Simulation summary

crystal & system & theory & remark & result \\
\hline
O replacing As near the interface of Al$_2$O$_3$ on As-terminated In$_{0.5}$Ga$_{0.5}$As(001) & 4.4 Å into the In0.5Ga0.5As from interface 1, the upper As-terminated (001) face of In0.5Ga0.5As against Al2O3, at a site bonded to 2 Ga + 2 In & HISS & one site in one model; a metastable level in HSE06; includes a wider rearrangement of the stack; the same calculation in HSE06 missed its lab check & trap energy E$_T$ − E$_V$ for the 0/-1 transition, with respect to the In$_{0.5}$Ga$_{0.5}$As valence band 0.40 eV \\
H-decorated As vacancy near the interface of In$_{0.5}$Ga$_{0.5}$As grown pseudomorphically on InP(001) & 0.8 Å into the In0.5Ga0.5As from interface 1 & TASK & one site in one model; one charge is only metastable; the same calculation in HSE06 missed its lab check & trap energy E$_T$ − E$_V$ for the +1/0 transition, with respect to the In$_{0.5}$Ga$_{0.5}$As valence band -0.30 eV; trap energy E$_T$ − E$_V$ for the -1/-2 transition, with respect to the In$_{0.5}$Ga$_{0.5}$As valence band 1.08 eV \\